DFT results

HSE06@PBE gives ordered AlP0.5As0.5 in P3m1 (sheared by +1.2% between the [1-100] and [0001] axes) a calculated min. direct gap of 2.703 eV.